Relaxed structures from a DFT study of cyclo[C(CH2CH3)(SiCl)CHCHCHCH] adsorbed on Co/Si-terminated CoSi2(110)

They can include metastable forms and reference structures, such as a clean host or a free molecule. Learned potentials proposed many of the starting structures, and made any amorphous part.

A slab (C7ClCo30H9Si61), relaxed in rev-vdW-DF2 with the first 54 atoms held:
108
Lattice="11.3475 0 0 -3.7825 10.6985 0 0 0 27.5" pbc="T T F"
Co 0 0 6
Si 6.935 0.446 6
Si 9.456 1.337 6
Co 5.043 1.783 6
Si 0.63 2.229 6
Si 3.152 3.12 6
Co -1.261 3.566 6
Si 5.674 4.012 6
Si 8.195 4.904 6
Co 3.783 5.349 6
Si -0.63 5.795 6
Si 1.891 6.687 6
Co -2.522 7.132 6
Si 4.413 7.578 6
Si 6.935 8.47 6
Co 2.522 8.915 6
Si -1.891 9.361 6
Si 0.63 10.253 6
Si 1.261 0.446 7.891
Co 8.195 0.892 7.891
Si 3.783 1.337 7.891
Si 6.304 2.229 7.891
Co 1.891 2.675 7.891
Si 8.826 3.12 7.891
Si 0 4.012 7.891
Co 6.935 4.458 7.891
Si 2.522 4.904 7.891
Si 5.043 5.795 7.891
Co 0.63 6.241 7.891
Si 7.565 6.687 7.891
Si -1.261 7.578 7.891
Co 5.674 8.024 7.891
Si 1.261 8.47 7.891
Si 3.782 9.361 7.891
Co -0.63 9.807 7.891
Si 6.304 10.253 7.891
Co 0 0 9.783
Si 6.935 0.446 9.783
Si 9.456 1.337 9.783
Co 5.043 1.783 9.783
Si 0.63 2.229 9.783
Si 3.152 3.12 9.783
Co -1.261 3.566 9.783
Si 5.674 4.012 9.783
Si 8.195 4.904 9.783
Co 3.783 5.349 9.783
Si -0.63 5.795 9.783
Si 1.891 6.687 9.783
Co -2.522 7.132 9.783
Si 4.413 7.578 9.783
Si 6.935 8.47 9.783
Co 2.522 8.915 9.783
Si -1.891 9.361 9.783
Si 0.63 10.253 9.783
Si 6.321 2.225 11.649
Si 8.774 3.143 11.644
Co 6.881 4.458 11.62
Co 0.633 6.245 11.581
Co 5.685 8.018 11.591
Si 6.279 10.241 11.645
Si 1.298 0.449 11.665
Co 8.218 0.887 11.677
Si 3.785 1.336 11.708
Si -0.025 4.021 11.713
Si 2.517 4.917 11.724
Si 5.025 5.81 11.694
Si 7.561 6.661 11.673
Si -1.267 7.543 11.687
Si 1.297 8.445 11.705
Si 3.799 9.338 11.699
Co -0.614 9.783 11.698
Co 1.898 2.688 11.763
Co 5.149 1.761 13.489
Si 0.468 2.221 13.496
Co 9.881 3.728 13.509
Co 3.756 5.555 13.543
Si -0.534 5.856 13.535
Si -1.988 9.263 13.485
Si 0.778 10.225 13.487
Co 7.541 10.592 13.472
Si 6.969 0.348 13.563
Si 3.241 3.168 13.62
Si 5.588 4.07 13.6
Si 1.731 6.624 13.603
Co 8.825 6.973 13.553
Si 4.654 7.67 13.632
Si 6.957 8.374 13.567
Co 2.615 8.771 13.585
Si 9.35 1.457 13.653
Si 7.888 4.848 13.665
C 0.905 2.823 15.304
C 2.447 2.932 15.4
Si 10.674 0.473 15.475
H 0.421 3.798 15.463
H 2.776 3.839 15.947
C 2.816 1.696 16.166
H 3.85 1.386 16.33
C 0.442 1.781 16.363
H 9.892 3.904 16.642
C 1.741 1.073 16.679
Cl 5.983 9.997 16.942
H 9.049 2.391 17.029
H 1.78 0.183 17.312
C 9.814 3.098 17.389
C -0.194 2.403 17.625
H 0.536 3.121 18.042
H 9.442 3.547 18.321
H -0.316 1.611 18.383

A slab (C7ClCo30H9Si61), relaxed in rev-vdW-DF2 with the first 54 atoms held:
108
Lattice="11.3475 0 0 -3.7825 10.6985 0 0 0 27.5" pbc="T T F"
Co 0 0 6
Si 6.935 0.446 6
Si 9.456 1.337 6
Co 5.043 1.783 6
Si 0.63 2.229 6
Si 3.152 3.12 6
Co -1.261 3.566 6
Si 5.674 4.012 6
Si 8.195 4.904 6
Co 3.783 5.349 6
Si -0.63 5.795 6
Si 1.891 6.687 6
Co -2.522 7.132 6
Si 4.413 7.578 6
Si 6.935 8.47 6
Co 2.522 8.915 6
Si -1.891 9.361 6
Si 0.63 10.253 6
Si 1.261 0.446 7.891
Co 8.195 0.892 7.891
Si 3.783 1.337 7.891
Si 6.304 2.229 7.891
Co 1.891 2.675 7.891
Si 8.826 3.12 7.891
Si 0 4.012 7.891
Co 6.935 4.458 7.891
Si 2.522 4.904 7.891
Si 5.043 5.795 7.891
Co 0.63 6.241 7.891
Si 7.565 6.687 7.891
Si -1.261 7.578 7.891
Co 5.674 8.024 7.891
Si 1.261 8.47 7.891
Si 3.782 9.361 7.891
Co -0.63 9.807 7.891
Si 6.304 10.253 7.891
Co 0 0 9.783
Si 6.935 0.446 9.783
Si 9.456 1.337 9.783
Co 5.043 1.783 9.783
Si 0.63 2.229 9.783
Si 3.152 3.12 9.783
Co -1.261 3.566 9.783
Si 5.674 4.012 9.783
Si 8.195 4.904 9.783
Co 3.783 5.349 9.783
Si -0.63 5.795 9.783
Si 1.891 6.687 9.783
Co -2.522 7.132 9.783
Si 4.413 7.578 9.783
Si 6.935 8.47 9.783
Co 2.522 8.915 9.783
Si -1.891 9.361 9.783
Si 0.63 10.253 9.783
Co 1.89 2.615 11.599
Si 2.585 4.782 11.636
Si 5.09 5.886 11.576
Co -0.594 9.802 11.608
Si 1.254 0.413 11.706
Co 8.17 0.891 11.69
Si 3.816 1.33 11.67
Si 6.317 2.247 11.66
Si 8.822 3.16 11.7
Si 0.031 3.985 11.669
Co 6.884 4.491 11.712
Co 0.701 6.195 11.749
Si 7.566 6.729 11.684
Si -1.221 7.572 11.698
Co 5.618 8.086 11.665
Si 1.264 8.442 11.709
Si 3.691 9.378 11.735
Si 6.321 10.293 11.694
Co 4.304 4.845 13.431
Si 2.272 6.357 13.406
Si 9.509 1.381 13.495
Si 3.051 2.951 13.534
Co -1.192 3.617 13.508
Co 8.768 7.272 13.516
Si 6.905 8.544 13.496
Si 0.626 10.33 13.508
Co 0.014 0.021 13.6
Si 6.885 0.392 13.586
Co 5.098 1.905 13.554
Si 0.685 2.26 13.596
Si 8.323 5 13.596
Si 4.471 7.674 13.573
Si -1.802 9.472 13.559
Si -0.617 6.026 13.675
Co 2.406 8.764 13.724
Si 6.255 3.859 13.937
C 1.713 5.876 15.176
C 0.409 6.667 15.246
H 1.625 4.791 15.311
Si 4.489 6.097 15.301
C 0.979 8.08 15.357
H 0.318 8.908 15.621
C 2.329 8.037 15.781
H -0.204 6.468 16.148
C 2.748 6.591 16.064
H 2.804 8.866 16.315
Cl 5.954 6.161 16.798
H 1.918 4.217 17.473
H 3.688 4.374 17.542
C 2.62 6.286 17.57
C 2.741 4.801 17.91
H 1.642 6.664 17.922
H 3.388 6.861 18.114
H 2.715 4.65 18.998

A slab (C7ClCo30H9Si61), relaxed in rev-vdW-DF2 with the first 54 atoms held:
108
Lattice="11.3475 0 0 -3.7825 10.6985 0 0 0 27.5" pbc="T T F"
Co 0 0 6
Si 6.935 0.446 6
Si 9.456 1.337 6
Co 5.043 1.783 6
Si 0.63 2.229 6
Si 3.152 3.12 6
Co -1.261 3.566 6
Si 5.674 4.012 6
Si 8.195 4.904 6
Co 3.783 5.349 6
Si -0.63 5.795 6
Si 1.891 6.687 6
Co -2.522 7.132 6
Si 4.413 7.578 6
Si 6.935 8.47 6
Co 2.522 8.915 6
Si -1.891 9.361 6
Si 0.63 10.253 6
Si 1.261 0.446 7.891
Co 8.195 0.892 7.891
Si 3.783 1.337 7.891
Si 6.304 2.229 7.891
Co 1.891 2.675 7.891
Si 8.826 3.12 7.891
Si 0 4.012 7.891
Co 6.935 4.458 7.891
Si 2.522 4.904 7.891
Si 5.043 5.795 7.891
Co 0.63 6.241 7.891
Si 7.565 6.687 7.891
Si -1.261 7.578 7.891
Co 5.674 8.024 7.891
Si 1.261 8.47 7.891
Si 3.782 9.361 7.891
Co -0.63 9.807 7.891
Si 6.304 10.253 7.891
Co 0 0 9.783
Si 6.935 0.446 9.783
Si 9.456 1.337 9.783
Co 5.043 1.783 9.783
Si 0.63 2.229 9.783
Si 3.152 3.12 9.783
Co -1.261 3.566 9.783
Si 5.674 4.012 9.783
Si 8.195 4.904 9.783
Co 3.783 5.349 9.783
Si -0.63 5.795 9.783
Si 1.891 6.687 9.783
Co -2.522 7.132 9.783
Si 4.413 7.578 9.783
Si 6.935 8.47 9.783
Co 2.522 8.915 9.783
Si -1.891 9.361 9.783
Si 0.63 10.253 9.783
Co 1.872 2.666 11.648
Co 6.97 4.467 11.626
Si 5.072 5.787 11.649
Co 5.644 8.019 11.606
Co -0.611 9.833 11.591
Si 1.254 0.422 11.698
Co 8.215 0.892 11.653
Si 3.803 1.355 11.69
Si 6.31 2.238 11.683
Si 8.816 3.117 11.656
Si -0.013 4.005 11.717
Si 2.499 4.881 11.703
Si 7.535 6.703 11.671
Si -1.274 7.621 11.716
Si 1.26 8.465 11.705
Si 3.783 9.367 11.663
Si 6.314 10.224 11.691
Co 0.603 6.239 11.786
Si 6.941 0.488 13.539
Si 0.599 2.131 13.546
Co 10.015 3.499 13.5
Co 3.859 5.273 13.515
Si -0.858 5.839 13.542
Co 8.632 7.379 13.517
Co 2.561 8.97 13.498
Si 0.642 10.264 13.539
Si 9.53 1.232 13.559
Co 5.058 1.819 13.555
Si 3.045 3 13.607
Si 5.784 4.019 13.565
Si 8.144 5.009 13.594
Si 1.971 6.671 13.629
Si 4.369 7.527 13.552
Si -1.682 9.455 13.582
Co 7.604 10.494 13.58
Si 6.605 8.412 13.683
C -0.285 6.151 15.373
C 1.204 6.57 15.442
Si 3.314 4.688 15.507
H -0.965 6.931 15.763
H 1.298 7.602 15.819
C -0.361 4.893 16.177
H -1.288 4.33 16.31
C 1.892 5.582 16.438
C 0.821 4.574 16.735
H 3.31 8.037 16.753
Cl 4.338 3.55 16.939
H 4.472 6.732 17.07
H 1.004 3.702 17.366
C 3.581 7.245 17.47
C 2.428 6.273 17.713
H 1.576 6.805 18.174
H 2.739 5.498 18.433
H 3.88 7.735 18.407

A slab (C7ClCo30H9Si61), relaxed in rev-vdW-DF2 with the first 54 atoms held:
108
Lattice="11.3475 0 0 -3.7825 10.6985 0 0 0 27.5" pbc="T T F"
Co 0 0 6
Si 6.935 0.446 6
Si 9.456 1.337 6
Co 5.043 1.783 6
Si 0.63 2.229 6
Si 3.152 3.12 6
Co -1.261 3.566 6
Si 5.674 4.012 6
Si 8.195 4.904 6
Co 3.783 5.349 6
Si -0.63 5.795 6
Si 1.891 6.687 6
Co -2.522 7.132 6
Si 4.413 7.578 6
Si 6.935 8.47 6
Co 2.522 8.915 6
Si -1.891 9.361 6
Si 0.63 10.253 6
Si 1.261 0.446 7.891
Co 8.195 0.892 7.891
Si 3.783 1.337 7.891
Si 6.304 2.229 7.891
Co 1.891 2.675 7.891
Si 8.826 3.12 7.891
Si 0 4.012 7.891
Co 6.935 4.458 7.891
Si 2.522 4.904 7.891
Si 5.043 5.795 7.891
Co 0.63 6.241 7.891
Si 7.565 6.687 7.891
Si -1.261 7.578 7.891
Co 5.674 8.024 7.891
Si 1.261 8.47 7.891
Si 3.782 9.361 7.891
Co -0.63 9.807 7.891
Si 6.304 10.253 7.891
Co 0 0 9.783
Si 6.935 0.446 9.783
Si 9.456 1.337 9.783
Co 5.043 1.783 9.783
Si 0.63 2.229 9.783
Si 3.152 3.12 9.783
Co -1.261 3.566 9.783
Si 5.674 4.012 9.783
Si 8.195 4.904 9.783
Co 3.783 5.349 9.783
Si -0.63 5.795 9.783
Si 1.891 6.687 9.783
Co -2.522 7.132 9.783
Si 4.413 7.578 9.783
Si 6.935 8.47 9.783
Co 2.522 8.915 9.783
Si -1.891 9.361 9.783
Si 0.63 10.253 9.783
Co 8.171 0.922 11.647
Co 1.935 2.658 11.641
Si 2.48 4.899 11.633
Co 0.598 6.245 11.596
Si 3.772 9.353 11.644
Co -0.633 9.825 11.615
Si 1.251 0.443 11.693
Si 8.848 3.131 11.694
Si 0.016 4.001 11.697
Si 5.033 5.823 11.662
Si 7.575 6.69 11.692
Si -1.276 7.602 11.697
Co 5.682 8.042 11.682
Si 1.248 8.476 11.658
Si 6.311 10.277 11.693
Si 3.841 1.32 11.756
Si 6.241 2.235 11.796
Co 6.899 4.441 11.782
Si 6.941 0.361 13.431
Si 9.492 1.337 13.502
Si 3.115 3.033 13.544
Si 8.329 4.95 13.458
Co 3.663 5.414 13.496
Si 1.79 6.734 13.543
Si 4.325 7.573 13.5
Si 6.984 8.489 13.504
Co 2.482 8.927 13.523
Co 0.016 0.018 13.572
Si 0.704 2.244 13.567
Co -1.212 3.562 13.571
Si 5.56 4.122 13.62
Si -0.557 5.832 13.57
Co -2.501 7.156 13.567
Si -1.826 9.403 13.586
Si 0.542 10.164 13.573
Co 5.052 1.695 13.886
H 7.535 2.089 15.378
C 6.464 2.292 15.422
Si 3.212 4.6 15.434
C 5.938 3.703 15.508
C 5.484 1.364 15.865
C 4.267 2.079 15.977
H 6.624 4.423 15.978
H 5.65 0.313 16.096
H 3.328 1.622 16.294
C 4.584 3.539 16.262
Cl 1.646 4.791 16.802
H 5.992 5.583 17.681
C 4.745 3.783 17.779
H 4.251 5.913 17.815
H 5.549 3.12 18.149
C 5.056 5.235 18.14
H 3.819 3.466 18.287
H 5.159 5.348 19.229

A slab (C7ClCo30H9Si61), relaxed in rev-vdW-DF2 with the first 54 atoms held:
108
Lattice="11.3475 0 0 -3.7825 10.6985 0 0 0 27.5" pbc="T T F"
Co 0 0 6
Si 6.935 0.446 6
Si 9.456 1.337 6
Co 5.043 1.783 6
Si 0.63 2.229 6
Si 3.152 3.12 6
Co -1.261 3.566 6
Si 5.674 4.012 6
Si 8.195 4.904 6
Co 3.783 5.349 6
Si -0.63 5.795 6
Si 1.891 6.687 6
Co -2.522 7.132 6
Si 4.413 7.578 6
Si 6.935 8.47 6
Co 2.522 8.915 6
Si -1.891 9.361 6
Si 0.63 10.253 6
Si 1.261 0.446 7.891
Co 8.195 0.892 7.891
Si 3.783 1.337 7.891
Si 6.304 2.229 7.891
Co 1.891 2.675 7.891
Si 8.826 3.12 7.891
Si 0 4.012 7.891
Co 6.935 4.458 7.891
Si 2.522 4.904 7.891
Si 5.043 5.795 7.891
Co 0.63 6.241 7.891
Si 7.565 6.687 7.891
Si -1.261 7.578 7.891
Co 5.674 8.024 7.891
Si 1.261 8.47 7.891
Si 3.782 9.361 7.891
Co -0.63 9.807 7.891
Si 6.304 10.253 7.891
Co 0 0 9.783
Si 6.935 0.446 9.783
Si 9.456 1.337 9.783
Co 5.043 1.783 9.783
Si 0.63 2.229 9.783
Si 3.152 3.12 9.783
Co -1.261 3.566 9.783
Si 5.674 4.012 9.783
Si 8.195 4.904 9.783
Co 3.783 5.349 9.783
Si -0.63 5.795 9.783
Si 1.891 6.687 9.783
Co -2.522 7.132 9.783
Si 4.413 7.578 9.783
Si 6.935 8.47 9.783
Co 2.522 8.915 9.783
Si -1.891 9.361 9.783
Si 0.63 10.253 9.783
Co 8.171 0.922 11.648
Co 1.935 2.658 11.64
Si 2.48 4.899 11.632
Co 0.598 6.245 11.596
Si 3.772 9.352 11.644
Co -0.633 9.825 11.614
Si 1.251 0.443 11.693
Si 8.848 3.132 11.694
Si 0.016 4.001 11.697
Si 5.032 5.823 11.662
Si 7.575 6.69 11.692
Si -1.276 7.602 11.697
Co 5.682 8.041 11.682
Si 1.248 8.476 11.658
Si 6.311 10.277 11.693
Si 3.841 1.32 11.755
Si 6.24 2.235 11.795
Co 6.899 4.442 11.783
Si 6.938 0.361 13.43
Si 9.493 1.338 13.502
Si 3.115 3.034 13.543
Si 8.329 4.95 13.459
Co 3.661 5.415 13.497
Si 1.789 6.734 13.542
Si 4.325 7.574 13.5
Si 6.984 8.489 13.504
Co 2.483 8.926 13.523
Co 0.017 0.017 13.573
Si 0.704 2.244 13.566
Co -1.212 3.562 13.571
Si 5.559 4.123 13.622
Si -0.557 5.833 13.57
Co -2.501 7.157 13.567
Si -1.826 9.403 13.586
Si 0.542 10.164 13.572
Co 5.051 1.696 13.885
H 7.533 2.093 15.38
C 6.461 2.295 15.425
Si 3.206 4.6 15.433
C 5.934 3.705 15.512
C 5.481 1.365 15.864
C 4.263 2.078 15.972
H 6.618 4.426 15.985
H 5.649 0.313 16.095
H 3.324 1.618 16.287
C 4.577 3.538 16.263
Cl 1.637 4.787 16.797
H 5.972 5.581 17.696
C 4.732 3.775 17.781
H 4.228 5.903 17.829
H 5.536 3.113 18.152
C 5.035 5.226 18.151
H 3.805 3.452 18.283
H 5.136 5.333 19.241
